Computed values

Within r2SCAN+rVV10, MgPuO₂(OH)₄·2H₂O (P1) (remark: the magnetic order is undecided) is found to have a maximum local magnetic moment of 1.71 μ_B, a magnetization of 0.16 T and an energy by which FM order is favored over the best competing order of 0.1 meV per magnetic atom. Within r2SCAN+rVV10, GdBi₂O₇I (Cm) is found to have a mass per unit volume of 7.87 g/cm³, a signed distance to the hull of all other phases (positive above) of 18 meV atom⁻¹ and an atomization energy per atom of 4.43 eV/atom. thorium oxysulfide (ThOS) (P4/nmm) was studied in DFT (PBE), where its mass per unit volume equals 8.66 g/cm³, its signed distance to the hull of all other phases (positive above) equals -88 meV atom⁻¹ and its atomization energy per atom equals 7.19 eV/atom. In the lab, ThOS (P4/nmm) shows a density of 8.78 g/cm³ (tetragonal). ZrScGe₂ (Amm2) was studied in r2SCAN meta-GGA, where its formation energy equals -0.88 eV/atom. BaSi₃P₄S (I2₁2₁2₁) was studied in HSE06 hybrid DFT, where its calculated Eg^dir equals 1.17 eV. Within HSE06 hybrid DFT, AlInSiSe₄ (I-4) is found to have a calculated Eg^dir of 2.47 eV. Within r2SCAN+rVV10, Ag2PdBr6 (P-31m) is found to have a calculated band gap Eg of 0.09 eV. Within r2SCAN+U, Fe₂Li₃Na₅O₁₀ (P-1) is found to have an atomic volume of 10.1 A^3/atom. Within r2SCAN meta-GGA, Fe4Pd3H3 (R3) is found to have an atomic volume of 10.2 A^3/atom. Within r2SCAN meta-GGA, Bi₃AlLu₂ (P6₃/mcm) is found to have a mass per unit volume of 8.64 g/cm³, an atomization energy per atom of 3.63 eV/atom and a DOS at the Fermi level of 0.151 per eV per atom. Fe₃W₂Nb₂ (P6/mmm) was studied in r2SCAN meta-GGA, where its atomic volume equals 14.5 A^3/atom. Al₆Pt₅Lu₃ (Immm) (compare: mixture) was studied in PBEsol against the same mixture, where its PBEsol decomposition energy ΔE_decomp (compound minus competing-phase mixture) equals -9 meV atom⁻¹.